DFT results

r²SCAN predicts that an In atom (bonded to 5 O; 3.98 Å from the defect) at interstitial H (charge -1; as a hydroxyl; nearest metals Zn at 2.4 Å, Ga at 2.4 Å, Zn at 2.5 Å, In at 2.7 Å and In at 2.8 Å) in am-InGaZnO<sub>4</sub> (remark: not checked against measurements; a learned potential made the glass; metals trap two of the electrons, and in HSE06 such forms are almost never as stable as charge +1; without the cell's charged background, about 0.2 eV higher per unit of positive charge; with the core hole its sign may differ) has an initial-state chemical shift of the In 1s binding energy from its mean in the defect-free film of 0.01 eV and an initial-state ΔBE(In 1s) vs. the same atom without the defect of 0.01 eV.